Computed values

With DFT (r2SCAN), we obtain for an O atom (bonded to 1 In, 1 Ga and 1 Zn; 2.28 Å from the defect) at an O vacancy holding two H (charge +2; as one H on metal and a hydroxyl; the missing O was bonded to 2 Ga and 1 Zn; nearest metals Ga at 1.8 Å, Zn at 1.9 Å, Ga at 2.4 Å, In at 2.8 Å and Zn at 3.6 Å) in amorphous phase of InGaZnO4 (270 K/ps quench) (remark: not checked against measurements; a learned potential made the glass; includes a lasting rearrangement of the glass; without the cell's charged background, about 0.2 eV higher per unit of positive charge; with the core hole its sign may differ) an initial-state O 1s binding energy relative to the average for oxygen in the defect-free film of 0.28 eV and a ΔE_B(O 1s, initial state) with respect to the same site in the defect-free cell of 0.44 eV. With DFT (r2SCAN), we obtain for an O atom (bonded to 1 In, 1 Ga and 1 Zn; 2.97 Å from the defect) at an O vacancy holding one H (charge +1; as H on metal; the missing O was bonded to 1 In, 1 Ga and 2 Zn; nearest metals Zn at 2.0 Å, Zn at 2.0 Å, In at 2.2 Å, Ga at 2.5 Å and Zn at 3.4 Å) in amorphous In-Ga-Zn-O (In:Ga:Zn = 1:1:2) (remark: not checked against measurements; a learned potential made the glass; without the cell's charged background, about 0.2 eV higher per unit of positive charge; with the core hole its sign may differ) an initial-state O 1s binding energy relative to the average for oxygen in the defect-free film of 0.37 eV and a ΔE_B(O 1s, initial state) with respect to the same site in the defect-free cell of 0.22 eV. With DFT (r2SCAN), we obtain for an O atom (of a hydroxyl; neighbours Zn at 1.94 Å (which has 4 O), Zn at 2.03 Å (4 O), In at 2.43 Å (6 O); H at 0.973 Å; 0.97 Å from the defect) at interstitial H (charge -1; as a hydroxyl; nearest metals Zn at 2.3 Å, In at 2.5 Å, Zn at 2.5 Å, In at 2.6 Å and Ga at 2.7 Å) in amorphous In-Ga-Zn-O (In:Ga:Zn = 2:1:2) (remark: not checked against measurements; a learned potential made the glass; it may ionize in a larger cell; metals trap two of the electrons, and in HSE06 such forms are almost never as stable as charge +1; includes a lasting rearrangement of the glass; without the cell's charged background, about 0.2 eV higher per unit of positive charge; with the core hole its sign may differ) an initial-state O 1s binding energy relative to the average for oxygen in the defect-free film of 0.59 eV and a ΔE_B(O 1s, initial state) with respect to the same site in the defect-free cell of 0.80 eV. With DFT (r2SCAN), we obtain for an O atom (bonded to 3 In; to 4 In without the defect; 3.22 Å from the defect) at an O vacancy holding one H (charge +1; as H on metal; the missing O was bonded to 1 In, 1 Ga and 1 Zn; nearest metals Ga at 1.8 Å, Zn at 2.0 Å, In at 2.5 Å, Zn at 3.3 Å and In at 3.8 Å) in amorphous In-Ga-Zn-O (In:Ga:Zn = 5:1:6) (remark: not checked against measurements; a learned potential made the glass; without the cell's charged background, about 0.2 eV higher per unit of positive charge; with the core hole its sign may differ) an initial-state O 1s binding energy relative to the average for oxygen in the defect-free film of -0.15 eV and a ΔE_B(O 1s, initial state) with respect to the same site in the defect-free cell of 0.02 eV. Calculations on an O atom (bonded to 1 In, 1 Ga and 2 Zn; 3.79 Å from the defect) at interstitial H (charge +1; as a hydroxyl; nearest metals Ga at 2.5 Å, In at 2.5 Å, In at 2.6 Å, Ga at 2.7 Å and In at 2.8 Å) in amorphous In-Ga-Zn-O (In:Ga:Zn = 4:2:3) with DFT (r2SCAN) (remark: not checked against measurements; a learned potential made the glass; without the cell's charged background, about 0.2 eV higher per unit of positive charge; with the core hole its sign may differ) yield an initial-state O 1s binding energy relative to the average for oxygen in the defect-free film of 0.36 eV and a ΔE_B(O 1s, initial state) with respect to the same site in the defect-free cell of 0.06 eV. With DFT (r2SCAN), we obtain for an O atom (bonded to 2 In and 2 Zn; 2.63 Å from the defect) at an O vacancy (charge 0; the missing O was bonded to 2 In, 1 Ga and 1 Zn; nearest metals Ga at 1.5 Å, In at 1.9 Å, Zn at 2.0 Å, In at 2.6 Å and Ga at 3.0 Å) in amorphous In-Ga-Zn-O (In:Ga:Zn = 3:1:2) (remark: not checked against measurements; a learned potential made the glass; with the core hole its sign may differ) an initial-state O 1s binding energy relative to the average for oxygen in the defect-free film of 0.37 eV and a ΔE_B(O 1s, initial state) with respect to the same site in the defect-free cell of 0.26 eV. Calculations on an O atom (bonded to 4 Ga; 3.21 Å from the defect) at interstitial H (charge -1; as a hydroxyl; nearest metals Ga at 2.0 Å, Ga at 2.5 Å, Ga at 2.5 Å, Ga at 3.1 Å and Ga at 3.7 Å) in amorphous Ga2O3 with DFT (r2SCAN) (remark: not checked against measurements; a learned potential made the glass; metals trap two of the electrons, and in HSE06 such forms are almost never as stable as charge +1; without the cell's charged background, about 0.2 eV higher per unit of positive charge; with the core hole its sign may differ) yield an initial-state O 1s binding energy relative to the average for oxygen in the defect-free film of 0.47 eV and a ΔE_B(O 1s, initial state) with respect to the same site in the defect-free cell of 0.10 eV. Calculations on an O atom (bonded to 3 Ga; 3.87 Å from the defect) at an O vacancy (charge 0; the missing O was bonded to 3 In; nearest metals In at 1.8 Å, In at 2.0 Å, In at 2.6 Å, Ga at 3.4 Å and Ga at 4.0 Å) in amorphous In-Ga-Zn-O (In:Ga:Zn = 1:2:1) with DFT (r2SCAN) (remark: not checked against measurements; a learned potential made the glass; includes a lasting rearrangement of the glass; with the core hole its sign may differ) yield an initial-state O 1s binding energy relative to the average for oxygen in the defect-free film of 0.70 eV and a ΔE_B(O 1s, initial state) with respect to the same site in the defect-free cell of 0.08 eV. With DFT (r2SCAN), we obtain for an O atom (bonded to 3 In and 1 Zn; 3.92 Å from the defect) at interstitial H (charge +1; as a hydroxyl; nearest metals Zn at 2.4 Å, In at 2.5 Å, In at 2.8 Å, In at 3.0 Å and In at 3.1 Å) in amorphous In-Ga-Zn-O (In:Ga:Zn = 5:1:3) (remark: not checked against measurements; a learned potential made the glass; without the cell's charged background, about 0.2 eV higher per unit of positive charge; with the core hole its sign may differ) an initial-state O 1s binding energy relative to the average for oxygen in the defect-free film of -0.15 eV and a ΔE_B(O 1s, initial state) with respect to the same site in the defect-free cell of 0.22 eV. With DFT (r2SCAN), we obtain for an O atom (neighbours In at 2.18 Å (which has 5 O), In at 2.22 Å (5 O), In at 2.36 Å (6 O), In at 2.39 Å (5 O); 2.61 Å from the defect) at an O vacancy holding one H (charge +1; as H on metal; the missing O was bonded to 3 In and 1 Ga; nearest metals Ga at 2.0 Å, In at 2.3 Å, In at 2.4 Å, In at 2.5 Å and In at 2.9 Å) in amorphous In-Ga-Zn-O (In:Ga:Zn = 3:1:1) (remark: not checked against measurements; a learned potential made the glass; without the cell's charged background, about 0.2 eV higher per unit of positive charge; with the core hole its sign may differ) an initial-state O 1s binding energy relative to the average for oxygen in the defect-free film of 0.10 eV and a ΔE_B(O 1s, initial state) with respect to the same site in the defect-free cell of 0.39 eV. With DFT (r2SCAN), we obtain for an O atom (bonded to 4 In; 2.74 Å from the defect) at an O vacancy (charge +2; the missing O was bonded to 4 In; nearest metals In at 2.3 Å, In at 2.5 Å, In at 2.5 Å, In at 2.6 Å and In at 3.1 Å) in amorphous In2O3 (remark: not checked against measurements; a learned potential made the glass; without the cell's charged background, about 0.2 eV higher per unit of positive charge; with the core hole its sign may differ) an initial-state O 1s binding energy relative to the average for oxygen in the defect-free film of 0.06 eV and a ΔE_B(O 1s, initial state) with respect to the same site in the defect-free cell of 0.27 eV. With DFT (r2SCAN), we obtain for an O atom (bonded to 1 In and 3 Zn; 2.73 Å from the defect) at interstitial H (charge -1; as H on metal; nearest metals Zn at 1.6 Å, In at 2.3 Å, In at 2.5 Å, Zn at 2.8 Å and In at 3.1 Å) in a-InZnO (In:Zn = 1:2) (remark: not checked against measurements; a learned potential made the glass; the structure isn't a minimum in HSE06; usually not the lowest form at this charge; includes a lasting rearrangement of the glass; without the cell's charged background, about 0.2 eV higher per unit of positive charge; with the core hole its sign may differ) an initial-state O 1s binding energy relative to the average for oxygen in the defect-free film of 0.36 eV and a ΔE_B(O 1s, initial state) with respect to the same site in the defect-free cell of 0.23 eV.